Computed values

## triclinic Pb₈S₄SeTe₃ (No. 2), neutral antisite Pb on the S sublattice (site 1 of 2), 32-atom supercell
r2SCAN results
mean radial displacement of the defect's first coordination shell (positive outward): 0.135 Å
largest displacement of a host atom: 0.261 Å

## double perovskite Sr₂CoReO₆, neutral O-site vacancy (6-fold site), 30-atom supercell
PBEsol results
remark: doubtful
mean radial displacement of the defect's first coordination shell (positive outward): 0.018 Å
largest displacement of a host atom: 0.152 Å

## Zr6InAl (Pm-3), neutral In vacancy, 32-atom cell
r2SCAN results
mean radial displacement of the defect's first coordination shell (positive outward): -0.022 Å
largest displacement of a host atom: 0.022 Å

## trigonal SnGe₁₁ (No. 157), neutral Ge-site vacancy (site 5 of 5), 36-atom supercell
r2SCAN results
mean radial displacement of the defect's first coordination shell (positive outward): -0.181 Å
largest displacement of a host atom: 0.265 Å

## tetragonal CdZn₃Te₄ (No. 115), neutral Zn-site vacancy (site 1 of 2), 32-atom supercell
r2SCAN results
mean radial displacement of the defect's first coordination shell (positive outward): -0.119 Å
largest displacement of a host atom: 0.124 Å

## tetragonal LaPd₄Ag₂ (No. 139), neutral antisite Ag on the Pd sublattice, 28-atom supercell
r2SCAN results
mean radial displacement of the defect's first coordination shell (positive outward): 0.022 Å
largest displacement of a host atom: 0.128 Å

## In8PAs6Sb (Cm), neutral In-on-As antisite (site 3 of 6), 32-atom cell
r2SCAN results
mean radial displacement of the defect's first coordination shell (positive outward): 0.113 Å
largest displacement of a host atom: 0.258 Å

## Ti8C3N2 (C2/m), neutral C-on-N antisite, 26-atom cell
r2SCAN results
mean radial displacement of the defect's first coordination shell (positive outward): 0.012 Å
largest displacement of a host atom: 0.019 Å

## trigonal ZnTe (zinc telluride) (No. 164), neutral Te-site vacancy, 36-atom supercell
r2SCAN+D3(BJ) results
mean radial displacement of the defect's first coordination shell (positive outward): -0.275 Å
largest displacement of a host atom: 0.610 Å

## trigonal Co₂Ga₃ (No. 164), neutral antisite Ga on the Co sublattice, 30-atom supercell
r2SCAN results
mean radial displacement of the defect's first coordination shell (positive outward): 0.072 Å
largest displacement of a host atom: 0.209 Å

## triclinic PbCdSn₂Se₄ (No. 2), neutral Se-site vacancy (next to 1 Cd, 2 Pb and 3 Sn), 32-atom supercell
r2SCAN results
mean radial displacement of the defect's first coordination shell (positive outward): -0.252 Å
largest displacement of a host atom: 1.147 Å

## orthorhombic PtAl₃ (No. 63), neutral Al-site vacancy (3-fold site), 32-atom supercell
r2SCAN results
remark: doubtful: a label or description may not fit the structure that was computed
mean radial displacement of the defect's first coordination shell (positive outward): 0.112 Å

## monoclinic CsBe₂I₅ (No. 5), neutral I-site vacancy (site 2 of 3), 32-atom supercell
PBEsol results
mean radial displacement of the defect's first coordination shell (positive outward): -0.046 Å
largest displacement of a host atom: 0.150 Å

## tetragonal LaY₂In (No. 119), neutral In-site vacancy, 36-atom supercell
r2SCAN results
mean radial displacement of the defect's first coordination shell (positive outward): 0.051 Å
largest displacement of a host atom: 0.229 Å

## monoclinic MgZn₃S₂Te₂ (No. 6), neutral antisite Mg on the Zn sublattice (site 1 of 3), 32-atom supercell
r2SCAN results
mean radial displacement of the defect's first coordination shell (positive outward): 0.091 Å
largest displacement of a host atom: 0.148 Å

## monoclinic TaRuSi (No. 11), neutral antisite Ru on the Si sublattice (next to 3 Ru and 6 Ta), 36-atom supercell
r2SCAN results
mean radial displacement of the defect's first coordination shell (positive outward): 0.028 Å
largest displacement of a host atom: 0.058 Å

## orthorhombic La₄Zn₃Bi₈ (No. 42), neutral antisite Zn on the Bi sublattice (site 2 of 3), 30-atom supercell
PBEsol results
mean radial displacement of the defect's first coordination shell (positive outward): -0.032 Å
largest displacement of a host atom: 0.144 Å

## monoclinic Ba₄GeTeI₂ (No. 10), neutral antisite Ge on the Te sublattice, 32-atom supercell
r2SCAN results
mean radial displacement of the defect's first coordination shell (positive outward): -0.162 Å
largest displacement of a host atom: 0.216 Å

## cubic Al₄Sb₃P (No. 215), neutral antisite P on the Al sublattice, 32-atom supercell
PBEsol results
mean radial displacement of the defect's first coordination shell (positive outward): 0.055 Å
largest displacement of a host atom: 0.226 Å

## orthorhombic Sr₃LaTaAl₃O₁₂ (No. 38), neutral O-site vacancy (site 6 of 7), 40-atom supercell
r2SCAN results
mean radial displacement of the defect's first coordination shell (positive outward): 0.261 Å
largest displacement of a host atom: 0.267 Å

## cubic Ta₃Mo₅ (No. 229), neutral Ta-site vacancy, 32-atom supercell
r2SCAN results
mean radial displacement of the defect's first coordination shell (positive outward): -0.054 Å
largest displacement of a host atom: 0.055 Å

## rhombohedral LaOH (No. 166), neutral La-site vacancy, 24-atom supercell
r2SCAN results
mean radial displacement of the defect's first coordination shell (positive outward): 0.593 Å
largest displacement of a host atom: 1.187 Å

## trigonal Sn₄PtSe₁₀ (No. 164), neutral Sn-site vacancy (site 2 of 2), 45-atom supercell
r2SCAN+rVV10 results
remark: doubtful: the cell's symmetry or starting geometry may have kept it from a lower structure
mean radial displacement of the defect's first coordination shell (positive outward): -0.050 Å
largest displacement of a host atom: 0.856 Å

## tetragonal Ti₅In₂Sn (No. 139), neutral Sn-site vacancy, 40-atom supercell
r2SCAN results
mean radial displacement of the defect's first coordination shell (positive outward): -0.018 Å
largest displacement of a host atom: 0.043 Å